Computed values

According to DFT (r2SCAN), Ni substituting for Al (Ni_Al) in Y3ZnAl2 (P4/mmm) (1 in 8) has an a-axis lattice constant of 3.565 Å, a cell length c of 10.83 Å, an average distance from the dopant site to its 8 nearest neighbors of 3.008 Å and a lattice volume change on a per-atom basis of -0.721 %.
According to N12, Cs2Rb4Au6SbAs3 (Pm) (remark: doubtful) has a conduction-band effective mass of 0.31 m_0.
At the PET-OMat-S+D3(BJ) (machine-learned potential) level, Zn4SnGe3N8 (P1) shows a Hill-averaged shear modulus G_H of 85.08 GPa, a Young's modulus E in the Hill approximation of 216.5 GPa, a maximum phonon frequency at Γ (simulation cell) of 731.4 cm^-1, an alloy formation enthalpy from the Pna21 parent compounds ZnGeN2 and ZnSnN2 of 10.03 meV atom⁻¹, a VRH Poisson's ratio of 0.272 and a polycrystalline longitudinal sound velocity of 6.651 km s⁻¹.
At the HSE12s level, the (100) surface plane of KNaLaNbO5 (P4/nmm) (11.5 Å film) shows a conduction band minimum below the vacuum level of 1.00 eV.